{"formula": "triclinic GdAg₁₅Hg₈CdGe₇Te₁₆Se₁₆", "sg": "P1, No. 1", "xc": "r2SCAN+rVV10", "remark": "the magnetic order is undecided", "net magnetic moment μ [Bohr magnetons per atom]": 0.11}